DFT results

Within r2SCAN, Sc3ReC4 in Immm is found to have a formation energy of -0.53 eV/atom.
Within HSE06, PbZnO$_{2}$ in Cmcm is found to have a formation energy of -1.22 eV/atom.
In the lab, CaTe (B1, Fm-3m) shows a formation enthalpy of -263.6 kJ/mol (298.15 K). calcium telluride in Pm$\bar{3}$m was studied in r2SCAN+rVV10, where its formation energy equals -1.58 eV/atom.
Within r2SCAN+rVV10, MgPtS$_{3}$ in R$\bar{3}$ is found to have a formation energy of -0.81 eV/atom.
Be$_{2}$GeO$_{4}$ in I$\bar{4}$ was studied in r2SCAN, where its formation energy equals -2.41 eV/atom.
Within PBEsol, NbC$_{8}$ in P6/mmm is found to have a formation energy of 0.30 eV/atom.
Zr$_{7}$N in R$\bar{3}$ was studied in r2SCAN, where its formation energy equals -0.44 eV/atom.
Ba3SrGa3Al3O12Te in P1 was studied in r2SCAN, where its formation energy equals -2.81 eV/atom.
Within r2SCAN+rVV10, PbSn$_{3}$O$_{8}$ in R$\bar{3}$ is found to have a formation energy of -1.65 eV/atom.
rhodium vanadate in I4$_{1}$md was studied in r2SCAN, where its formation energy equals -1.85 eV/atom.
In the lab, CeC2 (tetragonal, I4/mmm) shows a formation enthalpy of -97.1 kJ/mol (298 K). Within r2SCAN, tetragonal cerium dicarbide (no spin) is found to have a formation energy of -0.28 eV/atom.
Sc$_{3}$Hf$_{2}$Pt$_{2}$Au$_{3}$Sn$_{5}$ in Imm2 was studied in HSE06, where its formation energy equals -0.94 eV/atom.
Within r2SCAN+rVV10, Cs3AgZnGaSb3 in P-6 is found to have a formation energy of -0.47 eV/atom.
LaNi$_{2}$P$_{2}$ in I4/mmm was studied in r2SCAN, where its formation energy equals -1.06 eV/atom.
Within r2SCAN, TiNb$_{3}$N$_{4}$ in Pm$\bar{3}$m is found to have a formation energy of -1.31 eV/atom.
Within r2SCAN+U, Cs3NiO2(O2) in P21/c is found to have a formation energy of -1.17 eV/atom.